First-principles data

In2Ga9GeAs12 (Cm) (close pair) was studied in MACE-MPA-0 (machine-learned potential), where its interaction energy of the pair (negative for attraction) equals 0.033 eV.
Within PET-OMat-S+D3(BJ) (machine-learned potential), monoclinic In2Ga6Te2SbSe5 (Cm) (distant pair) is found to have an interaction energy of the pair (negative for attraction) of 0.561 eV.